Computed values

amorphous Ga-Zn oxide (Ga:Zn = 1:1), Zn atom (neighbours O at 1.90, 1.95 and 2.04 Å; nearest metal Ga at 2.68 Å; 2.38 Å from the defect) at an O vacancy (charge +1; the missing O was bonded to 2 Ga and 1 Zn; nearest metals Ga at 1.6 Å, Ga at 2.0 Å, Zn at 2.4 Å, Zn at 3.1 Å and Zn at 3.2 Å) by HSE06 on r2SCAN geometries (remark: not checked against measurements; a learned potential made the glass; the isotropic part lacks core polarization; this form is never the stable one in HSE06) => A_iso(⁶⁷Zn) 145 MHz, ⁶⁷Zn hyperfine coupling A_xx (smallest-magnitude principal value) 132 MHz, ⁶⁷Zn HFC tensor principal value of intermediate magnitude 135 MHz, largest-magnitude principal component of the zinc-67 hyperfine interaction 169 MHz
amorphous Ga-Zn-O with Ga:Zn = 1:2, Zn atom (neighbours O at 1.89, 1.91 and 1.92 Å; nearest metal Zn at 2.82 Å; 2.14 Å from the defect) at an O vacancy holding one H (charge 0; as H on metal; the missing O was bonded to 1 Ga and 3 Zn; nearest metals Zn at 1.7 Å, Zn at 2.0 Å, Zn at 2.1 Å, Ga at 2.2 Å and Zn at 3.3 Å) by DFT-r2SCAN (remark: not checked against measurements; a learned potential made the glass; the isotropic part lacks core polarization; this form is never the stable one in HSE06) => A_iso(⁶⁷Zn) 64.2 MHz, ⁶⁷Zn hyperfine coupling A_xx (smallest-magnitude principal value) 54.8 MHz, ⁶⁷Zn HFC tensor principal value of intermediate magnitude 60.5 MHz, largest-magnitude principal component of the zinc-67 hyperfine interaction 77.3 MHz
amorphous In-Zn-O with In:Zn = 1:5, Zn atom (neighbours O at 1.95, 2.01, 2.04 and 2.05 Å; nearest metal Zn at 2.78 Å; 2.26 Å from the defect) at an O vacancy with one H 2.7 Å away (charge 0; as H on metal; the missing O was bonded to 1 In and 2 Zn; the metals nearest to the vacant site are In at 1.7 Å, Zn at 2.2 Å, Zn at 2.5 Å, Zn at 2.6 Å and Zn at 3.1 Å) by DFT-r2SCAN (remark: not checked against measurements; a learned potential made the glass; the isotropic part lacks core polarization; this form is never the stable one in HSE06) => A_iso(⁶⁷Zn) -4.3 MHz, ⁶⁷Zn hyperfine coupling A_xx (smallest-magnitude principal value) -4.0 MHz, ⁶⁷Zn HFC tensor principal value of intermediate magnitude -4.1 MHz, largest-magnitude principal component of the zinc-67 hyperfine interaction -4.8 MHz
amorphous Ga-Zn-O with Ga:Zn = 2:1, Zn atom (neighbours O at 1.92, 1.95, 2.05 and 2.15 Å; nearest metal Ga at 2.95 Å; 5.34 Å from the defect) at an O vacancy holding one H (charge 0; as H on metal; the missing O was bonded to 3 Ga; nearest metals Ga at 2.2 Å, Ga at 2.3 Å, Ga at 2.4 Å, Ga at 2.7 Å and Zn at 3.0 Å) by LAK on r2SCAN geometries (remark: not checked against measurements; a learned potential made the glass; the isotropic part lacks core polarization; this form is never the stable one in HSE06) => A_iso(⁶⁷Zn) 5.3 MHz, ⁶⁷Zn hyperfine coupling A_xx (smallest-magnitude principal value) 5.0 MHz, ⁶⁷Zn HFC tensor principal value of intermediate magnitude 5.2 MHz, largest-magnitude principal component of the zinc-67 hyperfine interaction 5.6 MHz
non-crystalline InGaZnO₄, metal with the most spin at an O vacancy holding one H (charge 0; with one electron trapped on metals) by LAK on r2SCAN geometries (remark: not checked against measurements; a learned potential made the glass; the isotropic part lacks core polarization; such forms are almost never the stable ones; some sites may ionize in a larger cell; some sites have a separate and much higher structure than the next lower charge's) => isotropic ⁶⁷Zn hyperfine coupling, mean over 4 sites where that is Zn 318 MHz, lowest ⁶⁷Zn Fermi-contact hyperfine coupling across 4 sites where that is Zn 120 MHz, isotropic ⁶⁷Zn hyperfine coupling, highest of 4 sites where that is Zn 403 MHz, 1σ of the ⁶⁷Zn Fermi-contact hyperfine coupling across 4 sites where that is Zn 134 MHz